the cleavage of the Al–As bond by H3PO4 in water for the AlCl2(H2O)-AsH2 cluster model of AlAs (microsolvated by 3 extra waters, 1 mol/L etchant, metal binds the entering ligand first) was studied in r²SCAN-D4/SMD//B3LYP-D4 (remark: this method missed its lab check; includes the metal's uptake of water; the metal may hold too few waters), where its ΔG(separated reactants → reactant complex) at 25 °C equals -10.4 kJ mol⁻¹, its ΔG(TS1) vs. separated reactants (H transfer, 25 °C) equals 2.1 kJ mol⁻¹, its relative Gibbs free energy of INT1 vs. separated reactants (bond intact, no new non-water group on the metal, 25 °C) equals -71.8 kJ mol⁻¹, its Gibbs free energy of TS2 (Al–O bond formation) relative to the separated reactants at 25 °C equals -22.1 kJ mol⁻¹, its free energy of intermediate 2, with the bond unbroken and a new non-aqua ligand on the metal centre, relative to the isolated reactants at 25 °C equals -89.0 kJ mol⁻¹ and its relative Gibbs energy of TS3 (Al-As scission, 25 °C, separated reactants = 0) equals -88.2 kJ mol⁻¹.